First-principles data

At the mBEEF level, the calcium copper gold oxide Ca2CuAuO4 (P4/mmm) shows a density of states N(E) averaged over approximately EF ± 0.2 eV of 0.640 states/eV per atom. At the r²SCAN level, intermetallic Nb2CrMn (Fm-3m) shows a density of states N(E) averaged over approximately EF ± 0.2 eV of 0.824 states/eV per atom, a Voigt–Reuss–Hill shear modulus of 86.08 GPa, a Hill-averaged Young's modulus of 229.1 GPa, a C11 of 417.1 GPa, a C12 of 129.6 GPa and a C44 of 60.27 GPa. At the SCAN+rVV10 level, W7Ag (C2/m) shows a density of states N(E) averaged over approximately EF ± 0.2 eV of 0.442 states/eV per atom. According to AM05, TiIr2Al (Fm-3m) has a density of states N(E) averaged over approximately EF ± 0.2 eV of 1.184 states/eV per atom and an avg. Fermi velocity vF of 2.180 10⁵ m/s. At the r²SCAN level, the tantalum molybdenum nitride TaMo2N3 (Amm2) shows a density of states N(E) averaged over approximately EF ± 0.2 eV of 0.500 states/eV per atom, a Drude plasma energy ħω_p averaged over directions of 5.277 eV and a directionally averaged resistivity–mean free path product of 8.731 10⁻¹⁶ Ω m². According to HSE06, intermetallic Y2ZnIn (P4/mmm) (under uniaxial strain of -1.2% in the [001] direction) has a density of states N(E) averaged over approximately EF ± 0.2 eV of 0.506 states/eV per atom, an avg. Fermi velocity vF of 4.751 10⁵ m/s, a strain energy Es of 0.855 meV/atom and an axial stress under uniaxial loading (tensile positive) of -0.926 GPa. According to PBEsol, intermetallic HfPtZn2 (Fm-3m) has a density of states N(E) averaged over approximately EF ± 0.2 eV of 0.371 states/eV per atom, an avg. Fermi velocity vF of 4.203 10⁵ m/s, a Voigt–Reuss–Hill shear modulus of 44.76 GPa, a Hill-averaged Young's modulus of 123.4 GPa, a Drude plasma energy ħω_p averaged over directions of 3.734 eV and a directionally averaged resistivity–mean free path product of 18.90 10⁻¹⁶ Ω m². At the r²SCAN level, the zinc cobalt nitride Zn3CoN (P4/mmm) (under uniaxial strain of +2% in the [001] direction) shows a density of states N(E) averaged over approximately EF ± 0.2 eV of 0.283 states/eV per atom, a spin polarization ratio near the Fermi energy of -23.20 %, a highest spin moment of any atom of 0.946 μB, a strain energy Es of 4.026 meV/atom and an axial stress under uniaxial loading (tensile positive) of 5.024 GPa.